Calculated properties

compound, symmetry, method, result
CdAsP(13-1) slab, C2, r2SCAN+rVV10, surface energy σ 0.72 J m⁻²
ZnCo2Si, P4/mmm, "PBEsol+DMFT at 600 K with a fixed double counting, paramagnetic", calculated paramagnetic-phase band gap from dynamical mean-field theory 0.0 eV; DFT+DMFT mass enhancement factor 1.48; γ per formula unit (DMFT) 8.1 mJ/(mol K²); max. local √⟨m_z²⟩ (DMFT) 1.32 μ_B; largest persistent on-site moment along one axis in the paramagnetic DMFT solution 0.17 μ_B
YZrGa3, Cmcm, r²SCAN, rigidity modulus 69 GPa; Young's modulus E 166 GPa
Ir3Sn7, Im-3m, "PBEsol+DMFT at 600 K with a fixed double counting, paramagnetic", calculated paramagnetic-phase band gap from dynamical mean-field theory 0.0 eV; DFT+DMFT mass enhancement factor 1.03; γ per formula unit (DMFT) 4.4 mJ/(mol K²); instantaneous local moment (DFT+DMFT) 1.253 μ_B; long-lived local magnetic moment (DMFT) 0.00 μ_B
GaMnFe2, I4/mmm, r²SCAN, calculated energy band gap 0.00 eV
KMo2P4O14, P-1, r2SCAN+U, calculated smallest direct gap 1.05 eV
MgCaTe2, R-3m, derived from diffusion Monte Carlo on cohesion (with LDA's fixed nodes) and from the RPA on formation and cohesion (on r2SCAN's orbitals), RPA underestimation of the cohesive energy 0.25 eV per atom
antiperovskite InTi3N, -, "PBEsol+DMFT at 600 K with a fixed double counting, paramagnetic", calculated paramagnetic-phase band gap from dynamical mean-field theory 0.0 eV; DFT+DMFT mass enhancement factor 1.33; γ per formula unit (DMFT) 14.8 mJ/(mol K²); max. local √⟨m_z²⟩ (DMFT) 1.62 μ_B; largest persistent on-site moment along one axis in the paramagnetic DMFT solution 0.27 μ_B